Relaxed structures from a DFT study of Ni on Ga's site at the threading edge (a-type) dislocation in GaN (P63mc)

They can include metastable forms and reference structures, such as a clean host or a free molecule. Learned potentials proposed many of the starting structures, and made any amorphous part.

The defect in the dipole's cell (Ga339N340Ni, net moment 3 μB), relaxed in r2SCAN:
680
Lattice="27.1075 0 -0.0001 1.6682 27.6389 -0.0003 0 0 10.3674" pbc="T T T"
Ga 19.482 0.188 0.001
Ga 22.838 0.228 0.001
Ga 16.122 0.279 0.002
Ga 26.238 0.381 0.001
Ga 12.719 0.481 0.002
Ga 2.54 0.555 0.001
Ga 5.942 0.695 0.001
Ga 9.315 0.668 0.001
Ga 7.635 3.458 0
Ga 13.757 17.235 -0.001
Ga 4.515 17.375 -0.001
Ga 7.612 17.426 -0.001
Ga 10.706 17.378 0
Ga 26.856 19.94 -0.001
Ga 15.455 19.961 0.001
Ga 2.868 20.086 0
Ga 12.347 20.102 0.001
Ga 6.028 20.168 0
Ga 9.196 20.174 0
Ga 21.133 22.279 0.035
Ga 14.191 22.763 -0.001
Ga 4.328 22.852 -0.001
Ga 7.615 22.908 -0.001
Ga 10.892 22.878 0
Ga 19.441 25.12 0.006
Ga 22.843 25.096 0.006
Ga 16.01 25.343 0.003
Ga 26.281 25.283 0.003
Ga 2.577 25.459 0.001
Ga 12.623 25.532 0.001
Ga 5.946 25.589 0
Ga 9.282 25.618 0.001
N 21.157 19.308 1.748
N 18.025 8.425 1.946
N 21.158 8.379 1.945
N 24.296 8.43 1.945
N 14.93 8.562 1.946
N 27.402 8.575 1.944
N 3.316 8.801 1.935
N 11.913 8.777 1.938
N 6.133 9.198 1.887
N 9.095 9.175 1.89
N 19.625 11.173 1.935
N 22.692 11.173 1.935
N 16.586 11.306 1.938
N 25.737 11.307 1.936
N 1.623 11.539 1.937
N 13.597 11.53 1.938
N 4.559 11.832 1.921
N 10.666 11.818 1.923
N 7.617 11.944 1.918
N 21.157 13.918 1.921
N 18.143 14.031 1.927
N 24.175 14.023 1.925
N 15.176 14.289 1.938
N 27.145 14.286 1.936
N 3.018 14.527 1.934
N 12.201 14.523 1.935
N 6.07 14.661 1.932
N 9.157 14.66 1.933
N 19.672 16.71 1.906
N 22.643 16.696 1.903
N 16.753 17.043 1.935
N 25.563 17.027 1.932
N 1.453 17.247 1.939
N 13.76 17.256 1.941
N 4.512 17.386 1.94
N 7.613 17.434 1.941
N 10.71 17.391 1.941
N 18.42 19.789 1.933
N 23.89 19.77 1.93
N 15.422 19.978 1.941
N 26.888 19.953 1.938
N 2.879 20.088 1.945
N 12.334 20.108 1.946
N 6.03 20.167 1.947
N 9.193 20.174 1.947
N 16.128 0.249 1.97
N 19.482 0.163 1.969
N 22.834 0.196 1.968
N 26.236 0.346 1.964
N 12.723 0.449 1.969
N 2.538 0.521 1.966
N 9.316 0.645 1.972
N 5.942 0.672 1.971
N 17.841 2.914 1.963
N 21.153 2.886 1.962
N 24.482 2.945 1.961
N 14.501 3.03 1.965
N 0.751 3.085 1.962
N 11.098 3.234 1.97
N 4.169 3.274 1.968
N 7.636 3.446 1.982
N 19.528 5.623 1.956
N 22.786 5.63 1.955
N 16.265 5.695 1.958
N 26.067 5.716 1.957
N 12.964 5.847 1.963
N 2.286 5.879 1.961
N 9.56 6.121 1.974
N 5.703 6.152 1.972
N 21.137 22.246 2.005
N 17.549 22.545 1.966
N 24.743 22.513 1.964
N 14.183 22.748 1.96
N 28.124 22.701 1.958
N 4.331 22.834 1.957
N 7.614 22.893 1.957
N 10.889 22.865 1.958
N 19.446 25.09 1.979
N 22.841 25.066 1.978
N 16.012 25.314 1.969
N 26.281 25.251 1.966
N 2.576 25.428 1.962
N 12.624 25.509 1.966
N 5.944 25.565 1.963
N 9.281 25.597 1.965
Ga 19.682 18.509 2.545
Ga 22.626 18.492 2.542
Ga 19.491 2.016 2.592
Ga 22.826 2.047 2.592
Ga 16.151 2.102 2.593
Ga 26.199 2.183 2.593
Ga 12.762 2.295 2.595
Ga 2.496 2.36 2.595
Ga 5.927 2.532 2.598
Ga 9.336 2.506 2.599
Ga 21.157 4.729 2.59
Ga 17.88 4.758 2.591
Ga 24.445 4.786 2.59
Ga 0.661 4.92 2.591
Ga 14.58 4.873 2.591
Ga 4.056 5.112 2.595
Ga 11.205 5.075 2.596
Ga 7.645 5.313 2.635
Ga 16.431 7.535 2.592
Ga 19.577 7.463 2.591
Ga 22.742 7.47 2.59
Ga 25.898 7.553 2.591
Ga 1.9 7.701 2.592
Ga 13.332 7.675 2.593
Ga 4.91 7.914 2.591
Ga 10.319 7.889 2.594
Ga 21.159 10.212 2.588
Ga 18.068 10.26 2.59
Ga 24.253 10.265 2.589
Ga 15.021 10.403 2.59
Ga 27.307 10.414 2.589
Ga 3.194 10.641 2.586
Ga 12.03 10.622 2.587
Ga 6.112 10.986 2.586
Ga 9.113 10.97 2.587
Ga 19.622 12.995 2.584
Ga 22.693 12.994 2.583
Ga 16.589 13.139 2.586
Ga 25.732 13.138 2.585
Ga 1.604 13.383 2.585
Ga 13.615 13.376 2.586
Ga 4.577 13.643 2.588
Ga 10.645 13.632 2.589
Ga 7.614 13.743 2.588
Ga 21.155 15.72 2.572
Ga 18.124 15.848 2.577
Ga 24.191 15.837 2.576
Ga 15.188 16.135 2.586
Ga 27.131 16.129 2.584
Ga 3.019 16.354 2.589
Ga 12.198 16.352 2.59
Ga 6.073 16.48 2.59
Ga 9.151 16.479 2.59
Ga 16.848 18.887 2.587
Ga 25.461 18.867 2.585
Ga 1.371 19.08 2.589
Ga 13.839 19.092 2.59
Ga 4.474 19.215 2.589
Ga 10.746 19.22 2.59
Ga 7.613 19.262 2.59
Ga 19.165 21.51 2.59
Ga 23.129 21.486 2.592
Ga 15.791 21.783 2.584
Ga 26.507 21.753 2.583
Ga 2.712 21.912 2.586
Ga 12.499 21.934 2.587
Ga 5.987 21.997 2.588
Ga 9.242 22.005 2.589
Ga 21.14 24.147 2.591
Ga 24.613 24.34 2.591
Ga 17.671 24.377 2.591
Ga 28.027 24.527 2.59
Ga 14.271 24.582 2.591
Ga 4.289 24.667 2.59
Ga 7.618 24.73 2.591
Ga 10.931 24.702 2.591
Ga 22.827 26.935 2.592
Ga 19.462 26.96 2.593
Ga 26.236 27.089 2.593
Ga 16.053 27.158 2.593
Ga 2.537 27.262 2.593
Ga 5.934 27.409 2.593
Ga 9.291 27.446 2.593
Ga 12.652 27.355 2.593
Ga 7.607 8.459 2.717
N 21.158 4.744 4.548
N 17.882 4.772 4.549
N 24.443 4.805 4.548
N 0.655 4.943 4.549
N 16.438 7.53 4.537
N 19.579 7.464 4.538
N 22.74 7.472 4.537
N 25.89 7.552 4.535
N 1.88 7.691 4.53
N 13.35 7.662 4.533
N 4.873 7.887 4.521
N 10.352 7.862 4.524
N 7.605 8.162 4.51
N 18.062 10.248 4.531
N 21.158 10.204 4.53
N 24.258 10.254 4.53
N 15.013 10.383 4.532
N 27.315 10.396 4.53
N 3.203 10.621 4.526
N 12.02 10.6 4.529
N 6.126 10.944 4.503
N 9.097 10.925 4.506
N 19.614 12.98 4.521
N 22.7 12.98 4.52
N 16.572 13.116 4.525
N 25.749 13.117 4.524
N 1.621 13.36 4.528
N 13.597 13.352 4.53
N 4.593 13.62 4.521
N 10.629 13.608 4.523
N 7.613 13.722 4.518
N 21.154 15.698 4.499
N 18.104 15.822 4.509
N 24.211 15.812 4.507
N 15.176 16.11 4.53
N 27.144 16.105 4.528
N 3.031 16.336 4.53
N 12.187 16.333 4.531
N 6.078 16.467 4.529
N 9.146 16.465 4.53
N 19.676 18.469 4.458
N 22.635 18.452 4.454
N 25.453 18.843 4.524
N 16.858 18.862 4.528
N 1.367 19.068 4.536
N 13.843 19.077 4.538
N 4.474 19.209 4.538
N 10.747 19.213 4.539
N 7.613 19.259 4.539
N 2.707 21.924 4.55
N 5.986 22.008 4.548
N 9.244 22.014 4.548
N 19.491 2.038 4.557
N 16.148 2.128 4.557
N 22.829 2.073 4.555
N 26.2 2.215 4.554
N 12.759 2.325 4.561
N 2.497 2.393 4.558
N 9.333 2.53 4.569
N 5.929 2.556 4.569
N 14.585 4.891 4.552
N 4.051 5.138 4.559
N 11.208 5.099 4.561
N 7.641 5.325 4.593
N 19.201 21.524 4.568
N 23.085 21.499 4.567
N 15.805 21.791 4.556
N 26.492 21.764 4.554
N 12.506 21.942 4.551
N 21.138 24.184 4.571
N 17.673 24.406 4.562
N 24.609 24.369 4.561
N 14.272 24.606 4.557
N 28.025 24.557 4.555
N 4.29 24.692 4.554
N 10.931 24.722 4.555
N 7.619 24.75 4.554
N 19.457 26.988 4.563
N 22.83 26.963 4.563
N 26.237 27.122 4.557
N 16.049 27.19 4.56
N 2.54 27.297 4.556
N 5.937 27.437 4.559
N 12.648 27.382 4.561
N 9.291 27.47 4.56
Ga 19.482 0.19 5.186
Ga 22.839 0.23 5.185
Ga 16.121 0.281 5.185
Ga 26.239 0.381 5.185
Ga 12.718 0.481 5.185
Ga 2.54 0.555 5.185
Ga 5.942 0.695 5.185
Ga 9.315 0.668 5.185
Ga 17.841 2.935 5.182
Ga 21.155 2.908 5.182
Ga 24.484 2.972 5.181
Ga 0.751 3.117 5.181
Ga 14.499 3.057 5.182
Ga 4.17 3.309 5.181
Ga 11.095 3.265 5.182
Ga 7.635 3.458 5.184
Ga 19.53 5.633 5.179
Ga 22.786 5.642 5.179
Ga 16.27 5.704 5.178
Ga 26.063 5.729 5.176
Ga 2.28 5.891 5.172
Ga 12.97 5.856 5.174
Ga 9.558 6.145 5.171
Ga 5.705 6.182 5.169
Ga 18.026 8.418 5.181
Ga 21.158 8.377 5.18
Ga 24.295 8.425 5.179
Ga 14.934 8.547 5.182
Ga 27.398 8.562 5.18
Ga 3.307 8.779 5.178
Ga 11.92 8.754 5.181
Ga 6.162 9.141 5.158
Ga 9.061 9.117 5.16
Ga 19.621 11.161 5.18
Ga 22.696 11.161 5.179
Ga 16.575 11.287 5.181
Ga 25.748 11.289 5.179
Ga 1.633 11.517 5.177
Ga 13.586 11.506 5.179
Ga 4.578 11.804 5.174
Ga 10.646 11.788 5.175
Ga 7.616 11.919 5.173
Ga 21.157 13.899 5.175
Ga 18.128 14.008 5.179
Ga 24.19 14.001 5.178
Ga 15.159 14.264 5.178
Ga 27.162 14.262 5.177
Ga 3.035 14.505 5.179
Ga 12.184 14.5 5.18
Ga 6.077 14.646 5.179
Ga 9.15 14.644 5.18
Ga 19.658 16.671 5.166
Ga 22.657 16.659 5.164
Ga 16.743 17.017 5.179
Ga 25.573 17.003 5.178
Ga 1.461 17.228 5.182
Ga 13.752 17.235 5.183
Ga 4.517 17.375 5.183
Ga 7.612 17.427 5.183
Ga 10.704 17.378 5.184
Ga 23.86 19.73 5.177
Ga 18.451 19.751 5.18
Ga 26.87 19.94 5.187
Ga 15.441 19.962 5.188
Ga 2.873 20.087 5.184
Ga 12.342 20.103 5.185
Ga 6.029 20.169 5.184
Ga 9.195 20.175 5.184
Ga 21.128 22.325 5.231
Ga 24.729 22.534 5.194
Ga 17.558 22.566 5.194
Ga 28.116 22.722 5.184
Ga 14.19 22.764 5.185
Ga 4.328 22.852 5.183
Ga 7.615 22.908 5.183
Ga 10.892 22.879 5.184
Ga 19.437 25.128 5.191
Ga 22.847 25.104 5.191
Ga 16.009 25.344 5.188
Ga 26.282 25.284 5.188
Ga 2.577 25.459 5.185
Ga 12.622 25.532 5.185
Ga 5.946 25.589 5.184
Ga 9.282 25.619 5.185
Ga 21.161 19.177 5.292
N 26.236 0.346 7.148
N 2.538 0.52 7.149
N 17.841 2.915 7.146
N 21.153 2.887 7.145
N 24.483 2.947 7.145
N 14.5 3.031 7.149
N 0.751 3.085 7.146
N 19.528 5.623 7.139
N 22.787 5.631 7.139
N 16.265 5.695 7.142
N 26.067 5.716 7.14
N 12.964 5.847 7.147
N 2.287 5.879 7.145
N 18.025 8.425 7.129
N 21.158 8.38 7.129
N 24.296 8.431 7.128
N 14.93 8.562 7.129
N 27.402 8.575 7.127
N 3.316 8.801 7.119
N 11.913 8.777 7.122
N 6.133 9.198 7.07
N 9.095 9.175 7.074
N 19.625 11.174 7.119
N 22.692 11.174 7.118
N 16.586 11.307 7.122
N 25.737 11.307 7.121
N 1.623 11.539 7.12
N 13.597 11.53 7.122
N 4.559 11.832 7.105
N 10.666 11.818 7.107
N 7.617 11.944 7.101
N 21.157 13.92 7.104
N 18.144 14.034 7.112
N 24.175 14.025 7.11
N 15.176 14.289 7.121
N 27.146 14.285 7.119
N 3.018 14.527 7.117
N 12.201 14.523 7.119
N 6.07 14.661 7.116
N 9.158 14.66 7.117
N 19.674 16.716 7.082
N 22.642 16.701 7.079
N 16.754 17.041 7.12
N 25.563 17.025 7.118
N 1.453 17.246 7.123
N 13.761 17.255 7.124
N 4.512 17.386 7.124
N 7.613 17.434 7.125
N 10.71 17.391 7.125
N 21.163 19.48 7.077
N 18.419 19.782 7.105
N 23.895 19.76 7.101
N 15.425 19.975 7.128
N 26.887 19.95 7.125
N 2.879 20.088 7.129
N 12.336 20.107 7.131
N 6.03 20.167 7.131
N 9.193 20.174 7.132
N 14.186 22.747 7.144
N 28.12 22.699 7.142
N 4.33 22.834 7.14
N 7.614 22.893 7.141
N 10.889 22.864 7.142
N 2.575 25.427 7.146
N 12.624 25.508 7.15
N 5.944 25.564 7.147
N 9.281 25.597 7.149
N 19.482 0.167 7.153
N 22.836 0.201 7.151
N 16.126 0.254 7.153
N 12.723 0.449 7.152
N 9.316 0.645 7.156
N 5.942 0.672 7.155
N 11.098 3.234 7.153
N 4.169 3.274 7.152
N 7.636 3.446 7.166
N 9.56 6.121 7.158
N 5.703 6.152 7.156
N 21.133 22.312 7.185
N 17.559 22.542 7.154
N 24.73 22.507 7.153
N 19.442 25.105 7.162
N 22.844 25.08 7.162
N 26.279 25.249 7.151
N 16.013 25.314 7.153
Ga 19.711 18.523 7.743
Ga 22.604 18.504 7.74
Ga 19.491 2.018 7.776
Ga 22.827 2.049 7.776
Ga 16.15 2.105 7.777
Ga 26.199 2.183 7.776
Ga 12.761 2.296 7.779
Ga 2.496 2.36 7.779
Ga 5.927 2.532 7.782
Ga 9.336 2.506 7.782
Ga 21.158 4.73 7.774
Ga 17.88 4.759 7.775
Ga 24.445 4.787 7.774
Ga 0.661 4.921 7.774
Ga 14.58 4.874 7.775
Ga 4.056 5.112 7.779
Ga 11.205 5.075 7.78
Ga 7.645 5.313 7.819
Ga 16.431 7.535 7.776
Ga 19.577 7.464 7.774
Ga 22.742 7.47 7.774
Ga 25.898 7.554 7.774
Ga 1.9 7.701 7.775
Ga 13.332 7.676 7.777
Ga 4.91 7.914 7.775
Ga 10.319 7.889 7.777
Ga 21.159 10.213 7.772
Ga 18.068 10.261 7.774
Ga 24.252 10.266 7.773
Ga 15.021 10.404 7.774
Ga 27.307 10.415 7.773
Ga 3.194 10.641 7.77
Ga 12.03 10.622 7.771
Ga 6.112 10.986 7.769
Ga 9.113 10.97 7.77
Ga 19.623 12.997 7.768
Ga 22.692 12.996 7.768
Ga 16.59 13.141 7.771
Ga 25.731 13.139 7.77
Ga 1.604 13.383 7.769
Ga 13.615 13.376 7.77
Ga 4.577 13.643 7.772
Ga 10.645 13.632 7.773
Ga 7.614 13.743 7.772
Ga 21.155 15.725 7.758
Ga 24.184 15.843 7.767
Ga 18.132 15.855 7.768
Ga 15.19 16.134 7.771
Ga 27.131 16.128 7.769
Ga 3.019 16.354 7.773
Ga 12.199 16.352 7.774
Ga 6.073 16.48 7.774
Ga 9.151 16.479 7.774
Ga 16.859 18.886 7.776
Ga 25.453 18.866 7.774
Ga 1.369 19.08 7.774
Ga 13.841 19.091 7.775
Ga 4.474 19.215 7.773
Ga 10.747 19.22 7.774
Ga 7.613 19.262 7.773
Ga 19.209 21.494 7.758
Ga 23.075 21.462 7.756
Ga 15.799 21.781 7.767
Ga 26.497 21.751 7.765
Ga 2.71 21.911 7.77
Ga 12.501 21.934 7.771
Ga 5.986 21.997 7.772
Ga 9.242 22.005 7.772
Ga 21.139 24.175 7.783
Ga 24.607 24.336 7.775
Ga 17.675 24.375 7.776
Ga 28.025 24.526 7.774
Ga 14.273 24.581 7.775
Ga 4.289 24.667 7.774
Ga 7.618 24.73 7.775
Ga 10.932 24.702 7.775
Ga 22.83 26.942 7.777
Ga 19.459 26.967 7.778
Ga 26.235 27.088 7.776
Ga 16.053 27.158 7.777
Ga 2.537 27.262 7.777
Ga 5.934 27.409 7.776
Ga 9.291 27.446 7.777
Ga 12.652 27.355 7.777
Ga 7.607 8.459 7.901
N 22.607 18.444 9.641
N 19.704 18.46 9.645
N 19.491 2.037 9.741
N 16.149 2.127 9.742
N 22.828 2.072 9.739
N 26.2 2.215 9.738
N 12.759 2.325 9.744
N 2.497 2.393 9.742
N 21.158 4.744 9.732
N 17.882 4.772 9.733
N 24.443 4.805 9.731
N 0.655 4.943 9.733
N 14.585 4.89 9.736
N 4.05 5.138 9.742
N 11.209 5.1 9.745
N 16.438 7.53 9.721
N 19.579 7.463 9.722
N 22.74 7.471 9.721
N 25.89 7.551 9.719
N 1.88 7.691 9.714
N 13.35 7.662 9.717
N 4.873 7.887 9.704
N 10.352 7.862 9.708
N 7.605 8.162 9.693
N 18.062 10.247 9.715
N 21.158 10.203 9.714
N 24.258 10.254 9.714
N 15.013 10.384 9.715
N 27.314 10.397 9.714
N 3.202 10.622 9.71
N 12.021 10.6 9.713
N 6.126 10.944 9.687
N 9.097 10.926 9.69
N 19.614 12.977 9.704
N 22.699 12.977 9.704
N 16.575 13.118 9.71
N 25.746 13.119 9.708
N 1.619 13.361 9.712
N 13.599 13.353 9.714
N 4.592 13.621 9.705
N 10.63 13.608 9.707
N 7.613 13.722 9.702
N 21.154 15.691 9.683
N 18.12 15.827 9.699
N 24.195 15.817 9.697
N 15.182 16.112 9.714
N 27.138 16.108 9.712
N 3.028 16.337 9.714
N 12.19 16.334 9.716
N 6.077 16.468 9.713
N 9.147 16.466 9.714
N 25.429 18.848 9.716
N 16.882 18.866 9.718
N 1.359 19.068 9.721
N 13.851 19.077 9.723
N 4.472 19.21 9.722
N 10.75 19.213 9.723
N 7.613 19.259 9.722
N 19.202 21.528 9.743
N 23.081 21.502 9.741
N 15.805 21.792 9.739
N 26.491 21.765 9.737
N 2.706 21.923 9.733
N 12.506 21.942 9.734
N 5.985 22.007 9.732
N 9.244 22.014 9.732
N 17.673 24.405 9.746
N 24.608 24.369 9.745
N 14.272 24.606 9.741
N 28.025 24.556 9.738
N 4.29 24.692 9.737
N 7.619 24.75 9.737
N 10.932 24.721 9.739
N 19.458 26.985 9.749
N 22.83 26.96 9.748
N 26.237 27.122 9.741
N 16.049 27.189 9.744
N 2.539 27.296 9.74
N 5.937 27.437 9.743
N 12.648 27.382 9.745
N 9.291 27.469 9.744
N 9.333 2.53 9.753
N 5.929 2.556 9.752
N 7.641 5.325 9.777
N 21.139 24.171 9.767
Ga 6.162 9.142 10.341
Ga 9.061 9.117 10.344
Ga 19.684 16.702 10.349
Ga 22.631 16.69 10.348
Ni 21.161 19.414 10.329
Ga 17.841 2.934 10.366
Ga 21.154 2.907 10.366
Ga 24.484 2.972 10.365
Ga 0.751 3.117 10.365
Ga 14.499 3.056 10.366
Ga 4.17 3.309 10.365
Ga 11.096 3.265 10.366
Ga 19.53 5.632 10.363
Ga 22.786 5.641 10.362
Ga 16.27 5.703 10.362
Ga 26.063 5.729 10.36
Ga 2.28 5.892 10.355
Ga 12.97 5.856 10.357
Ga 9.558 6.145 10.354
Ga 5.705 6.182 10.353
Ga 18.026 8.418 10.364
Ga 21.158 8.376 10.363
Ga 24.295 8.425 10.363
Ga 14.934 8.547 10.365
Ga 27.397 8.562 10.363
Ga 3.307 8.78 10.362
Ga 11.921 8.754 10.364
Ga 19.621 11.16 10.363
Ga 22.696 11.161 10.362
Ga 16.576 11.289 10.364
Ga 25.746 11.291 10.362
Ga 1.633 11.518 10.361
Ga 13.587 11.507 10.362
Ga 4.578 11.805 10.358
Ga 10.646 11.789 10.359
Ga 7.616 11.919 10.357
Ga 21.157 13.9 10.357
Ga 18.133 14.015 10.359
Ga 24.185 14.008 10.358
Ga 15.162 14.265 10.361
Ga 27.159 14.263 10.36
Ga 3.034 14.506 10.363
Ga 12.185 14.5 10.364
Ga 6.076 14.646 10.363
Ga 9.15 14.644 10.363
Ga 16.755 17.018 10.359
Ga 25.56 17.004 10.357
Ga 1.456 17.229 10.366
Ga 18.501 19.743 10.366
Ga 23.809 19.723 10.364
Ga 24.727 22.529 10.363
Ga 17.561 22.562 10.366
Ga 28.115 22.721 10.366
